Calculated properties

Ca5Se4Te (space group I4/m, #87) (biaxially strained by -2% in the (001) plane) was studied in PBEsol, where its low-frequency dielectric constant equals 12.2.
Rb2BaSrSb2 (space group P-4m2, #115) was studied in r²SCAN, where its low-frequency dielectric constant equals 9.2.
Within LDA, Ti2Pt2GeC (space group R3m, #160) (remark: doubtful) is found to have a low-frequency dielectric constant of 24.1.
Within r²SCAN, double perovskite Ba2ScSbO6 is found to have a low-frequency dielectric constant of 20.1. In experiments on Ba2ScSbO6 (tetragonal), the static permittivity is 24.3 (at 1 MHz).
CdSiP2 (space group I-42d, #122) was studied in r2SCAN+D3(BJ)-ATM, where its low-frequency dielectric constant equals 12.0.
Within PBEsol, Ga2Al3N5 (space group R3m, #160) is found to have a low-frequency dielectric constant of 9.1.
Within r²SCAN, ScAl4Sb5 (space group I-4, #82) is found to have a low-frequency dielectric constant of 12.0.
Within PBEsol, K2Sn2Se5O (space group P1, #1) (remark: doubtful: it relaxed to a cell whose proportions differ from the given one's by over 8%) is found to have a low-frequency dielectric constant of 12.9.
Within PBEsol, HgZnSi2P4 (space group I-4, #82) is found to have a low-frequency dielectric constant of 14.5.
Within PBEsol, In2WO6 (space group P-31m, #162) (remark: doubtful: two programs disagree under PBEsol) is found to have a low-frequency dielectric constant of 31.5.
Sc5GaN6 (space group Cm, #8) was studied in PBEsol, where its low-frequency dielectric constant equals 12.8.
Ca5As7P (space group Cm, #8) was studied in r²SCAN (remark: doubtful), where its low-frequency dielectric constant equals 16.8.
Within r²SCAN, K4Na3AgO4 (space group I-42m, #121) is found to have a low-frequency dielectric constant of 14.3.
Ca3CdO4 (space group Pmmm, #47) (biaxially strained by -1% in the (001) plane) was studied in r2SCAN+D3(BJ)-ATM, where its low-frequency dielectric constant equals 13.9.
CsK4CuO2S (space group P4/mmm, #123) was studied in PBEsol (remark: doubtful), where its low-frequency dielectric constant equals 10.2.
Within r²SCAN, CsKIn2Cl6 (space group R3) is found to have a low-frequency dielectric constant of 11.1.
La3CuSnSe7 (space group P63, #173) ((0001) biaxial strain, ε_∥ = +2.4%, ε_⊥ = 0) was studied in PBEsol, where its low-frequency dielectric constant equals 19.5.
Within PBEsol, Sr4ZrPb3O12 (space group P-1, #2) (biaxially strained by +1.6% in the (010) plane) is found to have a low-frequency dielectric constant of 32.2.
CdHgC4N4Se4 (space group I-4, #82) was studied in PBEsol, where its low-frequency dielectric constant equals 5.7.
Within PBEsol, ScInN2 (space group I41/amd, #141) is found to have a low-frequency dielectric constant of 46.3.
Ba5SSe4 (space group Immm, #71) was studied in PBEsol, where its low-frequency dielectric constant equals 14.2.
Within r²SCAN, CsLi2F3 (space group I4/mmm, #139) is found to have a low-frequency dielectric constant of 11.6.
Bi2In2S5O (space group P1) (-2.25% biaxial strain in the (010) plane) was studied in PBEsol, where its low-frequency dielectric constant equals 36.5.
Within r²SCAN, Sr2GeO4 (space group I4/mmm) is found to have a low-frequency dielectric constant of 15.6.
Within r²SCAN, La2Si2O7 (space group C2/m) (on the lattice of La2Ti2O7) is found to have a low-frequency dielectric constant of 17.1.
Within PBEsol, GeSi3C4 (space group P-4m2) (+1.5% uniaxial strain along [001]) is found to have a low-frequency dielectric constant of 10.7.
SrB2PtO6 (space group R-3, #148) ((11-20) biaxial strain, ε_∥ = +3%, ε_⊥ = 0) was studied in r²SCAN, where its low-frequency dielectric constant equals 9.2.
Within r²SCAN, brookite TiO2 (space group Pbca, #61) (uniaxial strain ∥ [001]: +1.6%) is found to have a low-frequency dielectric constant of 62.9. In experiments on unstrained TiO2 (brookite, Pbca), the static permittivity is 80 (natural mineral sample).
Within r²SCAN, BaB2GeO6 (space group R-3, #148) (+1.5% strain along [0001], no Poisson relaxation) is found to have a low-frequency dielectric constant of 9.9.
Within r²SCAN, BaMgTe2 (space group Cm) is found to have a low-frequency dielectric constant of 15.8.
Within PBEsol, SrCaCl4 (space group P4/nmm, #129) (SL with (m, n) = (2, 2)) is found to have a low-frequency dielectric constant of 9.2.
Sr2Sc2O5 (space group C2/m, #12) was studied in r²SCAN, where its low-frequency dielectric constant equals 13.4.